Computed values

Bi$_4$TeSe$_5$ [Cm] by HSE06+D3(BJ) (remark: doubtful: it includes the strain energy of another functional's geometry) -> energy of mixing ΔE$_{mix}$ (reference states: Bi$_2$Te$_3$ and Bi$_2$Se$_3$, both in space group R3m) 0.976 meV/atom